First-principles data

crystal  system  method  remark  solution energy (taking up NH3 and giving off H2O) [eV per N]  change on doping in the vacuum-level step (face near the dopants minus far face) [eV]
a free-standing (-111) film of 6 cation layers cut from monoclinic (P21/c) HfO2  bare, doped with 2 N for O and 1 O vacancy per 44 Å² cell, dopants in the second cation layer  LDA on r²SCAN+rVV10 geometries  not checked against measurements  3.104  0.29